Calculated properties

Compound  Space group  System  Theory  Remark  Result
a 5-atom In cluster on bare β-Si3N4(0001)  -  lowest form found, unreacted with the surface  rev-vdW-DF2  the same calculation in r2SCAN+rVV10 missed its lab check; a cluster fell apart in this method; the heaped form may be barely stable, or a saddle; the surface is metastable, as it has a lower form  binding energy per atom relative to isolated adatoms (positive = bound) 0.24 eV; energy required to detach a single atom from the cluster onto the bare surface as an isolated adatom 0.50 eV; per-atom atomization energy of the supported cluster, to free atoms and the bare surface 3.13 eV; fragmentation energy into adsorbed clusters of 3 and 2 atoms 0.57 eV
amorphous phase of In-Ga-Zn-O with 1:3:6 cation stoichiometry  -  O atom (bonded to 1 Ga and 2 Zn at 1.82 to 1.93 Å), defect-free, quenched sample 7  r²SCAN with semicore states  such values missed their lab check; a learned potential made the glass  NQCC C_Q for ¹⁷O 5.08 MHz
2H-MoS2  P6_3/mmc  molybdenum-site niobium next to the hydrogen interstitial, 2H polytype, at the measured lattice, charge 0, atom: S with 2 Mo at 2.41 Å and 1 Nb at 2.43 Å, 2.4 Å from the defect  HSE06 ΔSCF on r²SCAN geometries  such values missed their lab check, which had only other elements  S 2p XPS chemical shift relative to the defect-free host -0.31 eV
hexagonal La2O3  P-3m1  Hf on La's site next to N on O's site, charge 0, at a 4-fold site of O, C3v symmetry, local vibrational mode: the 2nd highest of 3, mainly a stretch of Hf-N  r²SCAN  its lab check passed, but had no case like this  isotopic shift in harmonic frequency on replacing the defect's ¹⁴N with ¹⁵N -3.9 cm⁻¹
ferroelectric orthorhombic HfO2  -  oxygen-site fluorine next to hafnium-site silicon, charge 0, spin 1/2, on the O site with 3 Hf at a mean 2.10 Å, about C1 symmetry, nucleus: O with 1 Si at 1.69 Å and 2 Hf at 2.17 to 2.34 Å, 1.69 Å from the atom with the most spin  DD-PBE0 on HSE06 geometries  this charge is never the stable one; the electron may be partly the host's own  ¹⁷O isotropic hyperfine coupling constant -80.0 MHz; uniaxial hyperfine constant b of the oxygen-17 nucleus (A∥ = a + 2b) -11.1 MHz; C_Q(¹⁷O) -3.89 MHz; spin density integrated over the atom's Voronoi cell 0.071 electrons
amorphous phase of In-Ga-Zn-O with 2:1:2 cation stoichiometry  -  Zn atom (with a share of the trapped electrons; neighbours O at 1.94, 2.04 and 2.06 Å; nearest metal Zn at 2.44 Å; 4.71 Å from the defect) at interstitial H (charge -1; as a hydroxyl; nearest metals Zn at 2.6 Å, In at 2.6 Å, In at 2.9 Å, In at 2.9 Å and In at 3.0 Å)  r²SCAN  such values missed their lab check; a learned potential made the glass; it may ionize in a larger cell; metals trap two of the electrons, and in HSE06 such forms are almost never as stable as charge +1  ⁶⁷Zn quadrupolar coupling constant C_Q -16.0 MHz; asymmetry η_Q of the quadrupole coupling tensor 0.62
gallium zinc oxide (amorphous, 1 Ga per 5 Zn)  -  O atom (bonded to 1 Ga and 2 Zn; 2.64 Å from the defect) at an O vacancy holding two H (charge 0; as two H on metals; the missing O was bonded to 1 Ga and 3 Zn; nearest metals Zn at 1.6 Å, Ga at 2.0 Å, Zn at 2.2 Å, Zn at 2.3 Å and Ga at 3.3 Å)  HSE06 on r²SCAN geometries  such values missed their lab check; a learned potential made the glass  NQCC C_Q for ¹⁷O 5.93 MHz
SiO2 on the Si3N4 substrate  -  N atom (bonded to 3 Si at 1.70 to 1.76 Å; 2.9 Å from the defect's centre; 6.2 Å into the amorphous Si3N4 from the other interface) at an N vacancy (charge 0; spin moment 1 μB; 6.2 Å into the amorphous Si3N4 from the interface) in a stack  HSE  one small model of the interface  ground-state intrinsic atomic orbital (IAO) charge on the nitrogen atom -1.13 e